Computed values

At the HSE level, In2CuAgSe2Te2 [C2] shows a formation enthalpy of -0.48 eV per atom.